{"formula": "aluminum", "sg": "R-3c, no. 167", "xc": "PBEsol", "density [g/cm³]": 2.680, "mean distance to the nearest neighbour [Å]": 2.802, "lattice constant a [Å]": 9.121, "lattice constant c [Å]": 5.568, "mean distance from the Al site to its 4 nearest neighbours [Å]": 2.805, "expt.": "Al (fcc, Fm-3m): density 2.697 g/cm³"}
{"formula": "Cu2ZnTiS4", "sg": "I-42m, no. 121", "xc": "PET-OMAD-S (machine-learned potential)", "remark": "without LO-TO splitting", "top optical phonon [cm⁻¹]": 408}
{"formula": "HgZn3SeTe3", "sg": "P3m1, no. 156", "case": "at 3 GPa", "xc": "r2SCAN", "lattice constant a [Å]": 4.226, "lattice constant c [Å]": 14.08, "density [g/cm³]": 6.545, "mean distance to the nearest neighbour [Å]": 2.577, "mean distance from the Hg site to its 4 nearest neighbours [Å]": 2.707}
{"formula": "GeSiS4", "sg": "I-4, no. 82", "xc": "MACE-MPA-0 (machine-learned potential)", "lowest optical phonon at the zone centre (negative if imaginary) [cm⁻¹]": 91.41}